Simulation summary

β-Si<sub>3</sub>N<sub>4</sub>(0001) functionalized with 6.0 NH<sub>2</sub> and 6.0 NH per square nanometer, reaction N-H* + SiMe4 → N-SiMe3* + CH4 (first ligand exchange), simulation cell of area 1.50 nm² by HSE06-D3(BJ)//r2SCAN+rVV10 (remark: not checked against measurements) => initial-state adsorption energy ΔE<sub>ads</sub> (negative if energetically favourable) -0.48 eV, final-state energy with the by-product desorbed, referenced to the isolated reactants -1.06 eV, energy of the adsorbed products relative to the separated reactants, prior to desorption -1.21 eV, ΔE for desorption of the volatile product 0.16 eV
Ge(100)-(2×1), with one I on each dimer atom, etch step Cl2(g) → Cl (on a further I) + Cl (on the site's own Ge), with none of the surface's bonds parted, and I-I formed (the first reaction of Cl2 near the Ge-Ge dimer bond of (*Ge)2(*GeI)GeI), 1.28 nm² cell by RPBE//r2SCAN+rVV10 (remark: not checked against measurements) => initial-state adsorption energy E<sub>ads</sub> (negative values indicate binding) 0.07 eV, reaction energy ΔE<sub>r</sub> from the isolated reactants to the product 1.26 eV
Si(110):H (1 H per top Si), etch step (*Si)(*SiH)2SiBr + HCl(g) → (*Si)(*SiH)SiBrCl + *SiH2 (HCl breaking the Si-Si chain bond), in-plane cell area of 1.25 nm² by HSE06-D3(BJ)//r2SCAN+rVV10 (remark: not checked against measurements) => binding energy of the reactant to the surface (negative if bound) -0.24 eV, energy of the product state with respect to the non-interacting reactants 1.02 eV
(101)-oriented alpha-cristobalite SiO<sub>2</sub> with a silanol number of 4.9 OH/nm2 (all single silanols), reaction Mg-O-H* + Zr(NMe2)4 → Mg-O-Zr(NMe2)3* + HNMe2 (next cycle's ligand exchange; following O-H* + MgCp2 → O-Mg(C5H5)* + CpH and then O-Mg(C5H5)* + H2O → O-Mg(OH)* + CpH; the grafted Mg is bonded to two O and one OH of the surface), simulation cell of area 1.63 nm² by RPBE//r2SCAN+rVV10 (remark: not checked against measurements; includes a rearrangement of the surface; the starting surface has a lower form) => initial-state adsorption energy ΔE<sub>ads</sub> (negative if energetically favourable) -0.76 eV
hydroxylated α-Al<sub>2</sub>O<sub>3</sub>(0001), with 15.3 bridging OH per nm², reaction O-H* + TaF5 → O-TaF4* + HF (first ligand exchange), simulation cell of area 1.37 nm² by HSE06-D3(BJ)//r2SCAN+rVV10 (remark: not checked against measurements; includes a rearrangement of the surface) => initial-state adsorption energy ΔE<sub>ads</sub> (negative if energetically favourable) -2.03 eV
uncovered InAs (110) crystal face, etch step CH3F(g) → CH3 (on 1 As) + F (on 1 In) (CH3F breaking its C-F bond), in-plane cell area of 1.57 nm² by rev-vdW-DF2//r2SCAN+rVV10 (remark: not checked against measurements) => binding energy of the reactant to the surface (negative if bound) -0.35 eV, energy of the product state with respect to the non-interacting reactants -1.11 eV
Si<sub>0.5</sub>Ge<sub>0.5</sub>(100)(2×1) with one Cl per dimer atom, etch step Cl(g) → Cl (on the site's own Ge), with none of the surface's bonds parted, though Ge-Ge is stretched to 3.0 Å (the first reaction of Cl• near the Ge-Si dimer bond of (*Ge)2(*SiCl)GeCl), initial Ge coordination: Cl at 2.16, Ge at 2.44, Ge at 2.45, Si at 2.47 Å, lateral cell area 1.22 nm² by HSE06-D3(BJ)//r2SCAN+rVV10 with a ωB97M-V cluster correction (remark: not checked against measurements; one random arrangement of the alloy; without the halogen atom's spin-orbit coupling) => initial-state adsorption energy E<sub>ads</sub> (negative values indicate binding) -0.10 eV
LiF(100), ligand transfer F* + SiFCl3 → Cl* + SiF2Cl2, which hands Cl to a top Li atom (originally bonded to 5 F), cell area 1.18 nm² by ωB97M-V//r2SCAN+rVV10 (remark: not checked against measurements) => initial-state adsorption energy E<sub>ads</sub> (negative values indicate binding) -0.41 eV, energy change of reaction, separated reactants to products after desorption -0.28 eV, ΔE<sub>rxn</sub> (separated reactants → adsorbed products, before desorption) -0.57 eV, desorption energy of the gaseous reaction product 0.29 eV
sphalerite-type ZnS(110), clean surface, etch step CH3F(g) → CH3 (on 1 S) + F (on 1 Zn) (CH3F breaking its C-F bond), cell area 1.22 nm² by rev-vdW-DF2//r2SCAN+rVV10 (remark: not checked against measurements) => initial-state adsorption energy E<sub>ads</sub> (negative values indicate binding) -0.36 eV, reaction energy ΔE<sub>r</sub> from the isolated reactants to the product -0.35 eV
hydroxylated beta-Ga<sub>2</sub>O<sub>3</sub> (010) surface with 5.8 terminal and 5.8 bridging OH groups per square nanometre, reaction O-Ga(NMe2)2* + H2O → O-Ga(NMe2)(OH)* + HNMe2 (co-reactant's ligand exchange; following O-H* + Ga(NMe2)3 → O-Ga(NMe2)2* + HNMe2; the grafted Ga is bonded to one O and one OH of the surface), surface supercell of 1.37 nm² by RPBE//r2SCAN+rVV10 (remark: not checked against measurements) => binding energy before reaction (negative if bound) -0.18 eV, reaction energy for the lowest-energy site found, between separated reactants and separated products -1.28 eV, ΔE<sub>rxn</sub> from the separated reactants to the adsorbed products, prior to desorption -0.12 eV
bare bixbyite In<sub>2</sub>O<sub>3</sub>(111) surface, ligand transfer O* + CF4 → O-CF3* + F*, which hands F to a top In atom (originally bonded to 5 O), cell area 1.78 nm² by rev-vdW-DF2//r2SCAN+rVV10 (remark: not checked against measurements) => initial-state adsorption energy E<sub>ads</sub> (negative values indicate binding) -0.21 eV
bare a-HfO<sub>2</sub>, ligand transfer O* + BF3 → O-BF2* + F*, which hands F to a top Hf atom (originally bonded to 5 O), cell area 1.19 nm² by HSE06-D3(BJ)//r2SCAN+rVV10 (remark: not checked against measurements; a ligand has nearly transferred in the adsorbed state; one patch of a glass that a learned potential made) => initial-state adsorption energy E<sub>ads</sub> (negative values indicate binding) -2.31 eV
amorphous InGaZnO4 with 6.9 OH per nm², reaction O-WCl4* + H2O → O-WCl3(OH)* + HCl (co-reactant's ligand exchange; following O-H* + WCl5 → O-WCl4* + HCl; the grafted W is bonded to one O and one OH of the surface), 1.16 nm² cell by r2SCAN+rVV10 (remark: not checked against measurements; one patch of a glass that a learned potential made; the reference surface relaxed to a lower form; the starting fragment isn't quite the equation's) => binding energy before reaction (negative if bound) -1.09 eV
clean InP(110) surface, reaction In(CH3)3(g) → In(CH3)2* + CH3* (dissociative adsorption; In(CH3)2 goes to the P atom and CH3 to the In atom) at two bonded surface atoms (bare In and bare P), simulation cell of area 1.47 nm² by RPBE//r2SCAN+rVV10 (remark: not checked against measurements) => initial-state adsorption energy ΔE<sub>ads</sub> (negative if energetically favourable) -0.07 eV
hydroxylated rutile SnO2(110), with 4.7 terminal OH and 4.7 bridging OH per nm², reaction OH* + H2S → SH* + H2O (surface group's replacement), 1.29 nm² cell by HSE06-D3(BJ)//r2SCAN+rVV10 (remark: not checked against measurements; sensitive to the slab's thickness) => binding energy before reaction (negative if bound) -0.42 eV, energy change on going from the separated reactants to the separated products -0.33 eV, ΔE<sub>rxn</sub> from the separated reactants to the adsorbed products, prior to desorption -0.63 eV, energy cost of desorbing the gaseous product from the surface 0.30 eV
2×1-reconstructed 3C-SiC(001) surface, otherwise fully H-terminated, reaction SiHCl3(g) → SiHCl2* + Cl* (dissociative adsorption) at the two atoms of one dimer (bare Si and bare Si), surface supercell of 1.52 nm² by HSE06-D3(BJ)//r2SCAN+rVV10 (remark: not checked against measurements) => binding energy before reaction (negative if bound) -0.77 eV, overall reaction energy, from the separated reactants to the product -3.38 eV